Within DFT-r2SCAN, the (010) surface of CN2Ta3 (space group Amm2) (13.8-Å-thick slab) is found to have a DOS near E_F (about ±0.2 eV) of 0.324 states/eV per atom. Heusler FeCo2Ge (space group Fm-3m) was studied in DFT-PBEsol (remark: doubtful), where its DOS near E_F (about ±0.2 eV) equals 0.782 states/eV per atom and its spin polarization near the Fermi level equals -49.78 %.